Calculated properties

gaseous Nb(NtBu)(NEt2), name: (tert-butylimido)(diethylamido)niobium
functional: binary-encounter-Bethe (BEB) theory on Hartree-Fock orbitals with an ωB97M-V threshold
remark: not checked against measurements; Hartree-Fock's electronic state may differ from DFT's; a ground state's spin is unsure
Maxwell-averaged electron ionisation rate coefficient ⟨σv⟩ at T_e = 2 eV: 1.8e-15 m³/s
Maxwell-averaged electron ionisation rate coefficient ⟨σv⟩ at T_e = 3 eV: 9.3e-15 m³/s
Maxwell-averaged electron ionisation rate coefficient ⟨σv⟩ at T_e = 5 eV: 4.8e-14 m³/s
Maxwell-averaged electron ionisation rate coefficient ⟨σv⟩ at T_e = 10 eV: 2.2e-13 m³/s

gaseous SbH2(iPr), name: dihydrido(isopropyl)antimony
functional: binary-encounter-Bethe (BEB) theory on Hartree-Fock orbitals with an ωB97M-V threshold
remark: not checked against measurements
Maxwell-averaged electron ionisation rate coefficient ⟨σv⟩ at T_e = 2 eV: 5.3e-16 m³/s
Maxwell-averaged electron ionisation rate coefficient ⟨σv⟩ at T_e = 3 eV: 3.7e-15 m³/s
Maxwell-averaged electron ionisation rate coefficient ⟨σv⟩ at T_e = 5 eV: 2.2e-14 m³/s
Maxwell-averaged electron ionisation rate coefficient ⟨σv⟩ at T_e = 10 eV: 1e-13 m³/s

gaseous BBrI, name: bromoiodoboron
functional: binary-encounter-Bethe (BEB) theory on Hartree-Fock orbitals with an ωB97M-V threshold
remark: not checked against measurements
Maxwell-averaged electron ionisation rate coefficient ⟨σv⟩ at T_e = 2 eV: 5.5e-16 m³/s
Maxwell-averaged electron ionisation rate coefficient ⟨σv⟩ at T_e = 3 eV: 3.7e-15 m³/s
Maxwell-averaged electron ionisation rate coefficient ⟨σv⟩ at T_e = 5 eV: 2.1e-14 m³/s
Maxwell-averaged electron ionisation rate coefficient ⟨σv⟩ at T_e = 10 eV: 9.3e-14 m³/s

gaseous InMeI2, name: diiodo(methyl)indium
functional: binary-encounter-Bethe (BEB) theory on Hartree-Fock orbitals with an ωB97M-V threshold
remark: not checked against measurements
Maxwell-averaged electron ionisation rate coefficient ⟨σv⟩ at T_e = 2 eV: 8.5e-16 m³/s
Maxwell-averaged electron ionisation rate coefficient ⟨σv⟩ at T_e = 3 eV: 6.1e-15 m³/s
Maxwell-averaged electron ionisation rate coefficient ⟨σv⟩ at T_e = 5 eV: 3.4e-14 m³/s
Maxwell-averaged electron ionisation rate coefficient ⟨σv⟩ at T_e = 10 eV: 1.5e-13 m³/s

gaseous FeH2(CO)4, name: tetracarbonyldihydridoiron
functional: binary-encounter-Bethe (BEB) theory on Hartree-Fock orbitals with an ωB97M-V threshold
remark: not checked against measurements; Hartree-Fock's electronic state may differ from DFT's
Maxwell-averaged electron ionisation rate coefficient ⟨σv⟩ at T_e = 2 eV: 2.2e-16 m³/s
Maxwell-averaged electron ionisation rate coefficient ⟨σv⟩ at T_e = 3 eV: 1.7e-15 m³/s
Maxwell-averaged electron ionisation rate coefficient ⟨σv⟩ at T_e = 5 eV: 1.2e-14 m³/s
Maxwell-averaged electron ionisation rate coefficient ⟨σv⟩ at T_e = 10 eV: 7e-14 m³/s

gaseous GaH, name: gallium monohydride
functional: binary-encounter-Bethe (BEB) theory on Hartree-Fock orbitals with an ωB97M-V threshold
remark: not checked against measurements
Maxwell-averaged electron ionisation rate coefficient ⟨σv⟩ at T_e = 2 eV: 4.6e-16 m³/s
Maxwell-averaged electron ionisation rate coefficient ⟨σv⟩ at T_e = 3 eV: 2.5e-15 m³/s
Maxwell-averaged electron ionisation rate coefficient ⟨σv⟩ at T_e = 5 eV: 1.1e-14 m³/s
Maxwell-averaged electron ionisation rate coefficient ⟨σv⟩ at T_e = 10 eV: 4.3e-14 m³/s

gaseous AlMe(iBu), name: isobutyl(methyl)aluminium
functional: binary-encounter-Bethe (BEB) theory on Hartree-Fock orbitals with an ωB97M-V threshold
remark: not checked against measurements
Maxwell-averaged electron ionisation rate coefficient ⟨σv⟩ at T_e = 2 eV: 1.1e-15 m³/s
Maxwell-averaged electron ionisation rate coefficient ⟨σv⟩ at T_e = 3 eV: 5.8e-15 m³/s
Maxwell-averaged electron ionisation rate coefficient ⟨σv⟩ at T_e = 5 eV: 2.9e-14 m³/s
Maxwell-averaged electron ionisation rate coefficient ⟨σv⟩ at T_e = 10 eV: 1.3e-13 m³/s

gaseous InCl(AsH3), name: (arsine)chloroindium
functional: binary-encounter-Bethe (BEB) theory on Hartree-Fock orbitals with an ωB97M-V threshold
remark: not checked against measurements
Maxwell-averaged electron ionisation rate coefficient ⟨σv⟩ at T_e = 2 eV: 5.5e-16 m³/s
Maxwell-averaged electron ionisation rate coefficient ⟨σv⟩ at T_e = 3 eV: 4e-15 m³/s
Maxwell-averaged electron ionisation rate coefficient ⟨σv⟩ at T_e = 5 eV: 2.3e-14 m³/s
Maxwell-averaged electron ionisation rate coefficient ⟨σv⟩ at T_e = 10 eV: 1e-13 m³/s

gaseous IrCp(py), name: (cyclopentadienyl)(pyridine)iridium
functional: binary-encounter-Bethe (BEB) theory on Hartree-Fock orbitals with an ωB97M-V threshold
remark: not checked against measurements; Hartree-Fock's electronic state may differ from DFT's
Maxwell-averaged electron ionisation rate coefficient ⟨σv⟩ at T_e = 2 eV: 1.2e-15 m³/s
Maxwell-averaged electron ionisation rate coefficient ⟨σv⟩ at T_e = 3 eV: 7.8e-15 m³/s
Maxwell-averaged electron ionisation rate coefficient ⟨σv⟩ at T_e = 5 eV: 4.3e-14 m³/s
Maxwell-averaged electron ionisation rate coefficient ⟨σv⟩ at T_e = 10 eV: 2e-13 m³/s

gaseous SF5Cl, name: chloropentafluorosulfur
functional: binary-encounter-Bethe (BEB) theory on Hartree-Fock orbitals with an ωB97M-V threshold
remark: not checked against measurements
Maxwell-averaged electron ionisation rate coefficient ⟨σv⟩ at T_e = 2 eV: 4.5e-17 m³/s
Maxwell-averaged electron ionisation rate coefficient ⟨σv⟩ at T_e = 3 eV: 5.6e-16 m³/s
Maxwell-averaged electron ionisation rate coefficient ⟨σv⟩ at T_e = 5 eV: 5.3e-15 m³/s
Maxwell-averaged electron ionisation rate coefficient ⟨σv⟩ at T_e = 10 eV: 4e-14 m³/s

gaseous SiHMe3, name: trimethylsilane
functional: binary-encounter-Bethe (BEB) theory on Hartree-Fock orbitals with an ωB97M-V threshold
remark: not checked against measurements
Maxwell-averaged electron ionisation rate coefficient ⟨σv⟩ at T_e = 2 eV: 2.3e-16 m³/s
Maxwell-averaged electron ionisation rate coefficient ⟨σv⟩ at T_e = 3 eV: 2.1e-15 m³/s
Maxwell-averaged electron ionisation rate coefficient ⟨σv⟩ at T_e = 5 eV: 1.6e-14 m³/s
Maxwell-averaged electron ionisation rate coefficient ⟨σv⟩ at T_e = 10 eV: 8.6e-14 m³/s

gaseous GaMe(iBu), name: isobutyl(methyl)gallium
functional: binary-encounter-Bethe (BEB) theory on Hartree-Fock orbitals with an ωB97M-V threshold
remark: not checked against measurements
Maxwell-averaged electron ionisation rate coefficient ⟨σv⟩ at T_e = 2 eV: 8.8e-16 m³/s
Maxwell-averaged electron ionisation rate coefficient ⟨σv⟩ at T_e = 3 eV: 4.9e-15 m³/s
Maxwell-averaged electron ionisation rate coefficient ⟨σv⟩ at T_e = 5 eV: 2.6e-14 m³/s
Maxwell-averaged electron ionisation rate coefficient ⟨σv⟩ at T_e = 10 eV: 1.2e-13 m³/s

gaseous GaH3(thf), name: trihydrido(tetrahydrofuran)gallium
functional: binary-encounter-Bethe (BEB) theory on Hartree-Fock orbitals with an ωB97M-V threshold
remark: not checked against measurements
Maxwell-averaged electron ionisation rate coefficient ⟨σv⟩ at T_e = 2 eV: 3.7e-16 m³/s
Maxwell-averaged electron ionisation rate coefficient ⟨σv⟩ at T_e = 3 eV: 2.9e-15 m³/s
Maxwell-averaged electron ionisation rate coefficient ⟨σv⟩ at T_e = 5 eV: 1.9e-14 m³/s
Maxwell-averaged electron ionisation rate coefficient ⟨σv⟩ at T_e = 10 eV: 1e-13 m³/s

gaseous Al(NH2), name: amidoaluminium
functional: binary-encounter-Bethe (BEB) theory on Hartree-Fock orbitals with an ωB97M-V threshold
remark: not checked against measurements
Maxwell-averaged electron ionisation rate coefficient ⟨σv⟩ at T_e = 2 eV: 5.7e-16 m³/s
Maxwell-averaged electron ionisation rate coefficient ⟨σv⟩ at T_e = 3 eV: 3.3e-15 m³/s
Maxwell-averaged electron ionisation rate coefficient ⟨σv⟩ at T_e = 5 eV: 1.5e-14 m³/s
Maxwell-averaged electron ionisation rate coefficient ⟨σv⟩ at T_e = 10 eV: 6e-14 m³/s

gaseous AsOCl3, name: trichlorooxoarsenic
functional: binary-encounter-Bethe (BEB) theory on Hartree-Fock orbitals with an ωB97M-V threshold
remark: not checked against measurements
Maxwell-averaged electron ionisation rate coefficient ⟨σv⟩ at T_e = 2 eV: 1.4e-16 m³/s
Maxwell-averaged electron ionisation rate coefficient ⟨σv⟩ at T_e = 3 eV: 1.5e-15 m³/s
Maxwell-averaged electron ionisation rate coefficient ⟨σv⟩ at T_e = 5 eV: 1.3e-14 m³/s
Maxwell-averaged electron ionisation rate coefficient ⟨σv⟩ at T_e = 10 eV: 7.7e-14 m³/s

gaseous AlCl(NH3), name: amminechloroaluminium
functional: binary-encounter-Bethe (BEB) theory on Hartree-Fock orbitals with an ωB97M-V threshold
remark: not checked against measurements
Maxwell-averaged electron ionisation rate coefficient ⟨σv⟩ at T_e = 2 eV: 9.8e-16 m³/s
Maxwell-averaged electron ionisation rate coefficient ⟨σv⟩ at T_e = 3 eV: 5.2e-15 m³/s
Maxwell-averaged electron ionisation rate coefficient ⟨σv⟩ at T_e = 5 eV: 2.4e-14 m³/s
Maxwell-averaged electron ionisation rate coefficient ⟨σv⟩ at T_e = 10 eV: 9.3e-14 m³/s